First-principles data

With LDA, we obtain for inverse perovskite Ba₃PbO a formation energy per atom of -1.55 eV per atom.
With PBE, we obtain for Co₂Ni₂PtCuAl₆ in No. 25 (remark: doubtful: it includes the strain energy of another functional's geometry) a formation energy per atom of -0.57 eV per atom.
With PBE, we obtain for Co₂GeSi in No. 4 (remark: doubtful: it includes the strain energy of another functional's geometry) a formation energy per atom of -0.36 eV per atom.
Calculations on α-SnO in P4/nmm with vdW-DF-C09 yield a formation energy per atom of -1.42 eV per atom. Experiment gives it a formation enthalpy of -1.47 eV/atom (291 K).
Calculations on Li₄RhH₄ in No. 87 with LDA yield a formation energy per atom of -0.59 eV per atom.
With vdW-DF-C09, we obtain for Bi₂Te₃ in No. 166 a formation energy per atom of -0.24 eV per atom. In experiments on it, the formation enthalpy is -17.9 kcal/mol (298 K, EMF).
Calculations on MgCdZn₆O₈ in No. 8 with PBEsol yield a formation energy per atom of -1.55 eV per atom.
Calculations on Cs₂SnICl₅ in No. 107 with PET-OMat-S (machine-learned potential) yield a formation energy per atom of -1.60 eV per atom.
Calculations on NaAgCl₂ in No. 123 with PET-OMAD-S (machine-learned potential) yield a formation energy per atom of -1.13 eV per atom.
Calculations on InGaAsN in I212121 with PET-OMAD-S (machine-learned potential) yield a formation energy per atom of -0.13 eV per atom.
Calculations on PdTa2Se5 in Cmcm with r2SCAN+D3(BJ) yield a formation energy per atom of -0.79 eV per atom.
Calculations on MgCdSe₂ in No. 160 with PBEsol (remark: doubtful: it includes the strain energy of another functional's geometry) yield a formation energy per atom of -0.88 eV per atom.
Calculations on Cd₂ZnS₃ in No. 5 with PET-OMat-S (machine-learned potential) yield a formation energy per atom of -0.69 eV per atom.
Calculations on RhCu₂Ag in No. 10 with PBEsol yield a formation energy per atom of 0.16 eV per atom.
Calculations on a two-dimensional structure of alpha-GeSe (1 layer thick) with PET-MAD-S 1.6 (machine-learned potential) (remark: doubtful: it includes the strain energy of another functional's geometry) yield a formation energy per atom of -0.12 eV per atom.
With LDA, we obtain for Ca6SiGeN2 in Fm-3m a formation energy per atom of -0.88 eV per atom.